Computed values

1. amorphous oxide with a metal composition of In:Ga:Zn = 1:4:1, O atom (bonded to 1 In, 1 Ga and 2 Zn; 2.84 Å from the defect) at an O vacancy holding two H (charge 0; as two H on metals; the missing O was bonded to 1 In, 1 Ga and 1 Zn; nearest metals Zn at 2.1 Å, Ga at 2.2 Å, In at 2.6 Å, Ga at 2.8 Å and Zn at 3.1 Å): r²SCAN (remark: not checked against measurements; a learned potential made the glass; with the core hole its sign may differ) initial-state O 1s binding-energy shift (relative to its element's mean in the defect-free film) -0.03 eV, initial-state O 1s binding-energy shift (relative to the same atom without the defect) -0.01 eV
2. silanol-terminated SiO2 (α-cristobalite, (101) face) with 4.9 single ≡Si–OH sites per nm², surface O atom (bonded to H and Si, and to Hf of the adsorbate; level with the adsorbate-free surface's top heavy atom) beside the adsorbed product of the step O-Hf(OEt)3* → O-HfH(OEt)2* + MeCH=O (earlier: Hf(OEt)4 monomer binds at O-H and loses OEt as EtOH), adsorbed at an areal density of 0.61/nm²: PBEsol ΔSCF on r2SCAN+rVV10 geometries (remark: its lab check passed, but had no case like this; the product may have lower forms) core-level O 1s binding energy (from the vacuum level of the adsorbate-free surface, calibrated to one measured line) 539.15 eV, core-level O 1s binding-energy shift (relative to the substrate's own line) 1.21 eV
3. monoclinic (P21/c) ZrO2 with Mg on 6.25% of the cation sites and Nb on 12.5% of the cation sites, stress-free, one quasi-random Zr26Nb4Mg2O64 cell: LDA (remark: not checked against measurements) mean optical permittivity 5.41
4. polar orthorhombic (Pca21) ZrO2, (101) film at -1% biaxial strain, uniform polarization reversal with oxygen crossing the cation planes, through Pbcm: LDA (remark: not checked against measurements) switching barrier 123.0 meV per formula unit, spontaneous polarization (half the charge switched along c) 65.0 μC/cm²
5. amorphous In-Ga-Zn oxide (In:Ga:Zn = 10:1:1), O atom (bonded to 2 In and 1 Ga; 2.85 Å from the defect) at an O vacancy holding one H (charge +1; as H on metal; the missing O was bonded to 3 In and 1 Ga; nearest metals Ga at 1.9 Å, In at 2.3 Å, In at 2.5 Å, In at 2.8 Å and In at 3.5 Å): LAK on r2SCAN geometries (remark: such values missed their lab check; a learned potential made the glass) quadrupole coupling C_Q of ¹⁷O 4.54 MHz
6. aqueous-phase oxidation of Ga(OH)2(H2O)-AsH2 (a model cluster for GaAs) with H2O2 at the Ga-As bond, 1 M etchant, +6 explicit H2O, multi-step oxidation: LC-ωPBE-D3(BJ)/SMD//B3LYP-D4 (remark: this method missed its lab check; includes the metal's uptake of water; the metal may hold too few waters) Gibbs energy of the reactant complex relative to the separated reactants (25 °C) -11.3 kJ/mol, Gibbs energy of the first transition state relative to the separated reactants (Ga-O forms, Ga-O breaks and 2 H transfers, 25 °C) 39.1 kJ/mol, Gibbs energy of the intermediate relative to the separated reactants (with the bond whole and a new group other than water on the metal, 25 °C) -4.5 kJ/mol, Gibbs energy of the second transition state relative to the separated reactants (As-O forms, Ga-As breaks, O-O breaks and H transfer, 25 °C) 130.2 kJ/mol, Gibbs energy of the product complex relative to the separated reactants (25 °C) -322.9 kJ/mol
7. vacant Si site near the interface between a SiO2 overlayer and Si0.75Ge0.25(001) constrained to the in-plane lattice of Si, 7.8 Å from interface 1 on the Si0.75Ge0.25 side, at a site with 1 Ge and 3 Si nearest neighbours: TASK (remark: one site in one model; one charge is only metastable; the same calculation in HSE06 missed its lab check) transition level above valence band of Si0.75Ge0.25 (+2/+1) -0.62 eV, transition level above valence band of Si0.75Ge0.25 (+1/0) -0.34 eV
8. the gas-phase protolysis Hf(NH2)I3 + NH3 → Hf(NH2)2I2 + HI: transition-state theory with Eckart tunneling on CCSD(T)//ωB97X-D3(BJ) (remark: the same calculation in ωB97M-V missed its lab check on rates; its basis overbinds saddles with such heavy atoms, so the barrier is probably too low) log10 of the rate constant in cm³ molecule⁻¹ s⁻¹ (100 °C, high-pressure limit) -23.8, log10 of the rate constant in cm³ molecule⁻¹ s⁻¹ (200 °C, high-pressure limit) -21.7, log10 of the rate constant in cm³ molecule⁻¹ s⁻¹ (300 °C, high-pressure limit) -20.4, log10 of the rate constant in cm³ molecule⁻¹ s⁻¹ (400 °C, high-pressure limit) -19.4
9. Ni(111) with a terrace Br density of 1.2 per nm², etch step *NiBr + *Br → NiBr2(g) (the Ni is an adatom, and takes Br from the terrace), A = 0.83 nm² per surface cell: r2SCAN+rVV10 Ni-Br distance at the transition state (a bond that the reaction forms) 2.90 Å, Ni-Br distance at the transition state (a bond that the reaction breaks, shorter of two) 2.55 Å, Ni-Br distance at the transition state (a bond that the reaction breaks, longer of two) 2.55 Å, lower bound on the transition state's imaginary frequency 50 cm-1
10. monoclinic HfO2 (P2_1/c), pair made of an Y atom occupying a Hf lattice site and a Ta atom occupying a Hf lattice site (YHf–TaHf), charge +1, spin 1/2, about C1 symmetry, nucleus: Ta with 7 O at 1.90 to 2.20 Å, part of the defect, 3.71 Å from the atom with the most spin: DD-PBE0 on HSE06 geometries (remark: transition-metal guests' couplings missed their lab check; the isotropic part lacks core polarization) axial ¹⁸¹Ta hyperfine coupling b (A∥ = a + 2b) 0.17 MHz
11. reaction Ir(MeCp)(cod)* → Ir(MeCp)* + cod* on Ir(211) precovered with 5.5 H per nm², 1.82 nm² cell, cod: 1,5-cyclooctadiene: RPBE//rev-vdW-DF2 (remark: an adsorbate's ring lies on the surface, and has nearly left its metal; the barrier may be far too high, as the path may not begin at the reactant's lowest pose; a lower path may have been missed; the reactant is unbound in this method, so this means little) activation barrier from the adsorbed reactant 1.15 eV
12. Rh(Me-amd)(CO)2 adsorbed on Rh(111) precovered with 7.6 CO per nm², 1.57 nm² cell, Me-amd: N,N'-dimethylacetamidinate: rev-vdW-DF2 net Bader charge on the adsorbate -0.07 e, work function change on adsorption -1.00 eV, highest harmonic wavenumber of the adsorbate 3093 cm-1
13. the gas-phase oxidative addition CoCl2 + CH3CH2I → Co(C2H5)Cl2I: ωB97X-D3(BJ) activation entropy at 298 K and 1 bar (from separated reactants, quartet path) -145.5 J/(mol K), zero-point contribution to the activation enthalpy (from separated reactants, quartet path) -2.4 kJ/mol
14. the aqueous equilibrium [Sr(C6H4O2)(H2O)6] + H2O ⇌ [Sr(C6H4O2)(OH)(H2O)6]⁻ + H⁺, ligand, in any protonation state: catecholate: r2SCAN-D4/SMD//B3LYP-D4 with no outer waters and a literature proton hydration energy (remark: the same calculation in ωB97M-V/SMD missed its lab check; the method's mean absolute error on like measurements is 4.0 log units) pKa at 25 °C 15.9
15. GaN, pair made of a S atom occupying a N lattice site and a Li atom occupying a Ga lattice site (SN–LiGa), charge 0, spin 1/2, about Cs symmetry, nucleus: N with 4 Ga at 1.94 to 1.96 Å, 3.0 Å from the atom with the most spin, mean of 2 alike: DD-PBE0 on HSE06 geometries isotropic ¹⁴N hyperfine coupling a 3.21 MHz, axial ¹⁴N hyperfine coupling b (A∥ = a + 2b) 2.55 MHz, quadrupole coupling eQVzz/h of ¹⁴N 0.18 MHz, net spin on the atom (in its Voronoi cell) 0.045 electrons
16. β-phase Si3N4 (0001) surface with areal densities of 6.0 NH2/nm² and 6.0 NH/nm², band of the skeletal bend at CH bonded to two C and Hf (mixed with the bend of CH bonded to two C and Hf; 2 modes per cell) at the reacting site after the step N-H* + Hf(MeCp)2Me(OMe) → N-Hf(MeCp)2(OMe)* + CH4, A_cell = 1.5 nm²: r2SCAN+rVV10 (remark: not checked against measurements; the product may have lower forms) infrared intensity (per cell, field normal to the surface) 1.4 km/mol
17. gas-phase dissociative ionization e⁻ + PH(NEtMe)2 → P(NEtMe)2⁺ + H + 2 e⁻: CCSD(T)//ωB97X-D3(BJ) (remark: not checked against measurements) thermochemical threshold energy at 0 K 8.53 eV
18. cubic BN (F-43m) with a 1.56% Se fraction on the N sublattice (1.3×10²¹ cm⁻³), periodically repeated neutral dopants, lattice constants fixed at the undoped r2SCAN values, no SOC: LAK on r2SCAN geometries (remark: not checked against measurements) band velocity relative to the undoped band's (corrected for the array's band folding, at the Fermi surface) 0.98, spectral weight kept by the unfolded band (at the Fermi surface) 90 %, share of the band on Se (at the Fermi surface) 4.3 %, share of the band on the replaced atom before doping (at the Fermi surface) 0.6 %
19. θ-Al2O3 (C2/m), F on O's site next to interstitial H, charge +1, spin 1/2, on the O site with 3 Al at a mean 1.83 Å, about C1 symmetry, nucleus: F with 3 Al at 1.86 to 2.13 Å, part of the defect, 2.19 Å from the atom with the most spin: r2SCAN on HSE06 geometries (remark: this charge is never the stable one; in a test radical the isotropic part was over 25% off the all-electron value) isotropic ¹⁹F hyperfine coupling a 362 MHz, axial ¹⁹F hyperfine coupling b (A∥ = a + 2b) 47.9 MHz
20. HfZrO4 (Pc), N on O's site, on the O site with 2 Hf + 2 Zr neighbours at a mean 2.19 Å, net spin 0 μB at charge +5 and 1 μB at charge +4, in a metastable form at charge +5: HSE06 (remark: it has rearranged away from the named sites; one charge is never the lowest (negative U); an unsure charge correction; a lower structure may be missing; the host also self-traps holes; such barriers missed their lab check, and real ones can be far lower) classical capture barrier from the configuration-coordinate curves (hole capture at charge +4) 0.20 eV, Marcus capture barrier (hole capture at charge +4) 0.19 eV
21. Ge(001)-(2×1) with no spectator adsorbates around the reaction site, reaction In(CH3)2* → InCH3* + CH3* (decomposition of an adsorbed fragment; the group's CH3 moves to a surface Ge atom that is three or more bonds from its site, and its In atom bonds to a surface Ge atom that is two bonds from its site) at the two atoms of one dimer (Ge-In(CH3)2 and Ge-CH3), lateral cell area of 2.56 nm²: rev-vdW-DF2//r2SCAN+rVV10 (remark: r2SCAN+rVV10 missed its lab check on barriers; the reference surface relaxed to a lower form) activation barrier 0.55 eV, reverse barrier 1.18 eV
22. amorphous Ga-Zn oxide (Ga:Zn = 1:1), O atom (bonded to 2 Ga and 2 Zn; 3.24 Å from the defect) at an O vacancy holding one H (charge +1; as H on metal; the missing O was bonded to 2 Ga and 1 Zn; nearest metals Ga at 1.8 Å, Zn at 2.1 Å, Ga at 2.8 Å, Zn at 2.9 Å and Ga at 3.2 Å): LAK on r2SCAN geometries (remark: such values missed their lab check; a learned potential made the glass) quadrupole coupling C_Q of ¹⁷O 3.64 MHz
23. cubic Y2O3, Si atom occupying an Y lattice site (SiY), Y site with O coordination number 6 and average bond distance 2.28 Å, supercell moment 1 μB for charge 0, 0 μB for charge -1, metastable atomic arrangement for charge 0: HSE06 (remark: it has rearranged away from the named sites; one charge is never the lowest (negative U); the host also self-traps holes; from an extrapolated curve; such barriers missed their lab check, and real ones can be far lower) classical capture barrier from the configuration-coordinate curves (hole capture at charge -1) 1.13 eV
24. the aqueous cleavage of the Si-H bond of Si(OH)-H on an edge of a ten-atom cage cut from silicon and capped with H, as on a (100) face (a cluster model of silicon) by F⁻ with NH4⁺, 3 further explicit waters, etchant at 1 mol/L, its parts already together, associative path: ωB97M-V/SMD//B3LYP-D4 (remark: this method missed its lab check) gas-phase electronic part of the Gibbs energy barrier at 25 °C -23.4 kJ/mol, continuum solvation part of the Gibbs energy barrier at 25 °C 46.8 kJ/mol, zero-point part of the Gibbs energy barrier at 25 °C -4.1 kJ/mol, thermal enthalpy part of the Gibbs energy barrier at 25 °C 0.7 kJ/mol, entropic (-TΔS) part of the Gibbs energy barrier at 25 °C 53.5 kJ/mol
25. bare MgO(100), one impact of a neutral 15 eV Ar atom, incident along the normal, on a line that passes 1.09 Å from O at the top and 1.11 Å from Mg at the top, slab at 0 K, at the moment of the greatest force on the projectile: PBEsol on r2SCAN geometries (remark: not checked against measurements; one trajectory, not a mean) potential energy (relative to the slab at rest and the projectile far away) 7.34 eV
26. tetragonal BaTiO3 (P4mm), Ge on Ti's site: HSE06 (remark: the perfect host is probably unstable at 0 K) zero phonon line (electron capture at charge +1) 2.84 eV, relaxation energy (electron capture at charge +1) 1.35 eV, mean phonon energy (electron capture at charge +1) 59 meV, lower bound on the Huang Rhys factor (electron capture at charge +1) 23.2, classical barrier to nonradiative capture (electron capture at charge +1) 0.41 eV, emission peak if radiative (electron capture at charge +1) 1.48 eV
27. Cu2O (Pn-3m), pair made of a vacant O site and a Zn atom occupying a Cu lattice site (VO–ZnCu), charge -1, atom: O with 3 Cu at 1.84 to 1.86 Å and 1 Zn at 2.01 Å, 2.0 Å from the defect: PBEsol ΔSCF on r2SCAN geometries (remark: such values missed their lab check; less sure, as charge may have moved towards the hole) core-level O 1s binding-energy shift (relative to the perfect crystal) -0.90 eV
28. Zn and Ti co-doped wurtzite GaN (8.33% and 8.33% of cation sites, respectively), (0001) film with ε_xx = ε_yy = -2% in the film plane, one Ga40Zn4Ti4N48 SQS supercell, all dipoles reversed together via the layered hexagonal structure: HSE06 on r2SCAN+rVV10 geometries theoretical band gap (at the transition state) 2.96 eV
29. tetragonal SrTiO3, Rh atom occupying a Ti lattice site (RhTi), spin-1 center in the +1 charge state, symmetry close to C1: DD-PBE0 on HSE06 geometries (remark: some of the distortion may be the host's own) net spin on all the O atoms 0.90 electrons, net spin on all the Rh atoms 1.10 electrons, net spin on all the Sr atoms 0.01 electrons, net spin on all the Ti atoms -0.01 electrons
30. OH on AlN(10-10) with full NH2 coverage of the top Al atoms and full H coverage of the top N atoms (one per atom), intact molecule, surface coverage 1.08 nm^-2: r2SCAN+rVV10 net Bader charge on the adsorbate -0.77 e, vacuum level shift on adsorption 0.04 eV, magnitude of the adsorbate's Hirshfeld spin moment 0.00 μB
31. FE Hf0.5Zr0.5O2(001) (Pca2_1) between Si-terminated CoSi2(001) plates with no voltage across them, 8 cation planes thick, ordered alloy, fluorite-type CoSi2 strained to fit the film, abrupt single-domain model, polarization counted from cubic fluorite, with 1/2 O removed for each outermost cation at its top interface: LDA on r2SCAN+rVV10 geometries (remark: not checked against measurements; the electrode is strained by up to 5.1%) difference between the polarities in the two interfaces' mean electron barrier (polarized up minus down) -0.25 eV, energy difference between the polarities (polarized up minus down) 0.21 J/m²
32. V_O + NH complex near the a-HfO2/a-InGaZn4O7 interface, a-InGaZn4O7 side of interface 1, d = 0.6 Å: r²SCAN (remark: one site in one model; a metastable level in HSE06; the glass itself may hold the carrier; the passivant doesn't stay bonded at the defect; includes a wider rearrangement of the stack; an unsure charge correction; the same calculation in HSE06 missed its lab check) transition level above valence band of amorphous InGaZn4O7 (+5/+4) 1.14 eV